Calculated properties

| compound | symmetry | system | theory | result |
|---|---|---|---|---|
| Zr2GaC | R-3m | - | WC | ΔHf -0.81 eV atom⁻¹ |
| Li2HfZn3 | P4/mmm | - | HISS | calculated band gap 0.00 eV |
| Mg2Ni3Si | R-3m | - | PBEsol | bulk modulus B0 139 GPa |
| Sc2Pd3Pt | R-3m | on the lattice of Sc2Co3Pt | LDA | D(E) averaged from about 0.2 eV below to about 0.2 eV above EF 0.667 states/eV per atom |
| ordered GaTe0.5Se0.25S0.25 | R3m | - | LDA | electron effective mass m* 0.10 mₑ |
| AlGa3S2Se4 | Cm | - | PBEsol | hole effective mass mh* harmonically averaged over directions 0.393 mₑ; isotropic shear modulus μ (Hill approximation) 11.46 GPa; Hill-averaged Young's modulus 30.15 GPa; highest Γ-point phonon frequency of the simulation cell 470.8 cm-1; ΔE_mix vs. I41md Ga2SSe2 and I41md Al2SSe2 1.593 meV/atom; polycrystalline Poisson's ratio ν (Hill average) 0.316 |
| Ba2AlNbO6 | Fm-3m | +1.2% uniaxial strain along [111] | r²SCAN | lowest Γ-point phonon frequency excluding acoustic modes (imaginary reported as negative) 134.0 cm-1; direction-averaged optical dielectric constant 4.529; zero-frequency electronic refractive index (directional average) 2.128; optical birefringence (extraordinary minus ordinary) 0.005 |
| Y3AsTe2 | P-3m1 | - | TM | D(E) averaged from about 0.2 eV below to about 0.2 eV above EF 0.451 states/eV per atom |